Computed values

| Formula | Space group | Theory | Result |
|---|---|---|---|
| ErZnSi | P63/mmc | DFT-r2SCAN | Wulff-averaged surface energy 1.34 J/m2; flatness of the equilibrium crystal shape 1.09; elongation of the equilibrium morphology 1; equilibrium crystal shape (ECS) sphericity Ψ 0.93; E_f of a 5 nm nanoparticle -0.488 eV per atom |
| Ta2SiTe4 | P21/c | r2SCAN+rVV10 | volume 26 Å3/atom |
| Ca8GaGe3 | Pm-3m | DFT-PBEsol | formation energy per atom -0.5 eV per atom |
| Al3SbTe6 | P-31c | DFT-r2SCAN | calculated band gap 1.9 eV |